First-principles data

Q: What does PBEsol on r2SCAN geometries give for Be on N's site in Ta2N in P-31m (the lowest of the inequivalent sites, rich limits set by the pure elements or spontaneous vacancies, ignoring other compounds) (remark: not checked against measurements)?
A: The heat of solution of bulk beryllium at the Ta-rich limit is 0.95 eV and the heat of solution of bulk beryllium at the N-rich limit is 4.12 eV.